Computed values

When Mo(CO)6 adsorbed on α-cristobalite SiO2(101) with 4.9 Si-CH3 per nm² (coverage 0.61 per nm², intact) is calculated with r2SCAN+rVV10 (remark: not checked against measurements), the adsorption energy, defined as E(adsorbate/surface) − E(surface) − E(free adsorbate) is -0.38 eV. We ran ωB97M-V//r2SCAN+rVV10 on XeF2 on clean α-Al2O3(0001) (coverage 0.73 per nm², intact) (remark: not checked against measurements; at best metastable, as a reacted form is lower in r2SCAN+rVV10) and found that its adsorption energy, defined as E(adsorbate/surface) − E(surface) − E(free adsorbate) is -1.50 eV. When SiCl4 adsorbate on Si(111) with a complete Si–F termination layer (coverage 0.87 per nm², intact) is calculated with HSE06-D3//r2SCAN+rVV10 (remark: not checked against measurements; an idealized termination), the adsorption energy, defined as E(adsorbate/surface) − E(surface) − E(free adsorbate) is -0.35 eV.